{"formula": "amorphous In-Ga-Zn oxide (In:Ga:Zn = 1:2:1)", "case": "O atom (neighbours Ga at 1.87 Å (which has 5 O), Ga at 1.88 Å (3 O), In at 2.08 Å (5 O); 2.57 Å from the defect) at an O vacancy (charge 0; the missing O was bonded to 1 In and 2 Ga; nearest metals Ga at 1.6 Å, Ga at 1.6 Å, In at 2.9 Å, Ga at 3.1 Å and Zn at 3.1 Å), 1 eV broadening, energy scale calibrated to ZnO's measured peak", "xc": "r²SCAN with half a core hole", "remark": "not checked against measurements; a learned potential made the glass", "O K-edge XANES peak height (absolute cross section, peak 1 of 2) [Mb]": 0.90, "O K-edge XAS intensity at the top of peak 2 of 2 (as a cross section) [Mb]": 1.32}
{"formula": "a-InZnO (In:Zn = 1:5)", "case": "nearest metal to an H on metal at interstitial H (charge -1)", "xc": "LAK ΔSCF on r²SCAN geometries", "remark": "not checked against measurements; a learned potential made the glass; without the cell's charged background, about 0.2 eV higher per unit of positive charge; some sites aren't minima in HSE06; some sites include a lasting rearrangement of the glass; most sites probably have a lower form", "site-averaged Zn 2p CLS (22 Zn sites, site BE minus mean Zn BE in the defect-free film) [eV]": 0.07, "minimum Zn 2p core-level shift (CLS) across 22 Zn sites, referenced to the mean Zn binding energy in the defect-free film [eV]": -0.44, "Eb(Zn 2p, highest of 22 Zn sites) − Eb(Zn 2p, defect-free film mean) [eV]": 0.72, "ΔBE(Zn 2p) vs. the defect-free film's Zn mean, avg. of the 19 sites bonded to 3 O + 1 H [eV]": 0.05, "ΔBE(Zn 2p) vs. the defect-free film's Zn mean, avg. of the 3 sites bonded to 4 O + 1 H [eV]": 0.20}
{"formula": "aqueous cleavage of the Ti-N bond of Ti(OOH)(OH)2-NHTi(OH)3 (a cluster model of titanium nitride in peroxide) by acid hydrolysis with H3O⁺", "case": "with 3 extra water molecules treated explicitly, 1 mol L⁻¹ etchant, via hydrolysis", "xc": "PBE0-D3(BJ)/SMD//B3LYP-D4", "remark": "this method missed its lab check; the change with temperature is unreliable; the metal has fewer neighbors than in many solids, so may react far more easily than its film; the metal may hold too few waters; ωB97M-V's barriers on metals are below measured ones; forms with a further bridge, which can be much lower, were left out", "base-10 logarithm of the per-bond Eyring rate in s⁻¹ at 80 °C and an etchant concentration of 1 mol L⁻¹": 9.6, "base-10 logarithm of the per-bond Eyring rate in s⁻¹ at 160 °C and an etchant concentration of 1 mol L⁻¹": 9.0}
{"formula": "a-InZnO (In:Zn = 1:1)", "case": "O atom (of a hydroxyl; neighbours In at 2.16 Å (which has 6 O), In at 2.22 Å (5 O); H at 0.978 Å; 0.98 Å from the defect) at interstitial H (charge -1; as a hydroxyl; nearest metals Zn at 2.5 Å, In at 2.6 Å, In at 2.8 Å, Zn at 2.8 Å and In at 3.5 Å)", "xc": "LAK on r²SCAN geometries", "remark": "such values missed their lab check; a learned potential made the glass; it may ionize in a larger cell; metals trap two of the electrons, and in HSE06 such forms are almost never as stable as charge +1; includes a lasting rearrangement of the glass", "¹⁷O QCC (C_Q) [MHz]": -5.82, "asymmetry parameter of the nuclear quadrupole interaction": 0.77}
{"formula": "CTa2", "sg": "#164", "case": "migration of the rhenium interstitial", "xc": "r2SCAN", "Bader charge on Re at the saddle point [e]": -0.99, "μ(Re) at the transition state [μB]": 0, "relaxation volume ΔV_rel at the transition state [Å³]": 24.3, "minimum Re-C distance at the transition state [angstrom]": 2.07, "minimum Re-Ta distance at the transition state [angstrom]": 2.24}
{"formula": "BP (F-43m) with Be on 3.12% of the B sites (1.3×10²¹ cm⁻³)", "case": "periodic array of neutral dopants, at the undoped r2SCAN lattice, no spin-orbit coupling", "xc": "TASK on r²SCAN geometries", "remark": "the same calculation in HSE06 missed its lab check", "theoretical Eg(charged) − Eg(neutral) for the undoped host with as many holes in jellium [eV]": 0.020, "Drude effective mass of the pure host with as many valence-band holes on a homogeneous negative background [m₀]": 0.374, "unscreened plasma energy of the undoped host at the same hole concentration with a jellium background [eV]": 2.22}
{"formula": "the gas-phase abstraction Ta((CH3)3CN)(N(CH3)2)3 + CH3 → Ta(CH3C(CH2)(CH3)N)(N(CH3)2)3 + CH4", "xc": "PBE0-D3(BJ)//ωB97X-D3(BJ)", "remark": "the same calculation in ωB97M-V missed its lab check on activation energies", "298 K activation enthalpy for the doublet channel measured from the separated-reactant asymptote [kJ/mol]": 39.2}
{"formula": "indium solute at the Σ11[1-10](332) symmetrical tilt grain boundary in face-centered cubic copper", "case": "Cu substitutional site, 1.4 Å off the boundary plane, 1 solute/1.20 nm²", "xc": "r2SCAN", "remark": "this method missed its lab check", "segregation energy from substitutional solution in bulk copper (negative when the solute is bound) [eV]": -0.16}
{"formula": "a-GaZnO (Ga:Zn = 2:1)", "case": "O atom (bonded to 2 Ga and 1 Zn; 3.00 Å from the defect) at an O vacancy (charge 0; the missing O was bonded to 3 Ga; nearest metals Ga at 1.4 Å, Ga at 1.6 Å, Ga at 2.0 Å, Zn at 3.4 Å and Ga at 3.5 Å)", "xc": "LAK on r²SCAN geometries", "remark": "such values missed their lab check; a learned potential made the glass", "¹⁷O QCC (C_Q) [MHz]": 5.73}
{"formula": "free-standing (111) slab of polar orthorhombic (Pca21) HfO2 with 6 cation layers", "case": "polar axis c, with 1 × (OH⁻ added on the positive face and H⁺ added on the negative face), doped with 1 Al for Hf and 1 interstitial H per 45 Å² cell, dopants in the outermost cation layer at the polarization's negative face", "xc": "r²SCAN+rVV10", "remark": "not checked against measurements; includes a lasting rearrangement of the host", "average effective coordination number of Al": 4.9, "average Al–ligand distance in the first coordination shell [angstrom]": 1.839, "mean QTAIM charge of Al [e]": 2.50, "d_min(Al–H) [angstrom]": 2.50, "average bond vector change in regions remote from the dopants [angstrom]": 0.00}
{"formula": "(Ca, Ge)-codoped w-GaN with Ca on 4.17% and Ge on 4.17% of cation sites", "case": "zero external stress, single Ga44Ca2Ge2N48 SQS cell, lowest-lying free (unconstrained) switching path found, 48-f.u. cell", "xc": "r2SCAN", "remark": "not checked against measurements", "ferroelectric switching barrier [meV per formula unit]": 105.2}
{"formula": "hydroxylated (-111)-oriented monoclinic HfO2 bearing 2.3 terminal hydroxyls and 2.3 bridging hydroxyls (OH) per nm²", "case": "etch step HBr(g) → Br (on 1 Hf) + H (on 1 O), with the surface's H-O formed, and O-H parted (HBr splitting its H-Br bond, starting over Hf and O), A = 1.31 nm² per surface cell", "xc": "r²SCAN+rVV10", "change in zero-point energy on adsorption, before reaction [eV]": 0.04, "zero-point energy correction to the reaction energy, from separated reactants to product [eV]": 0.18}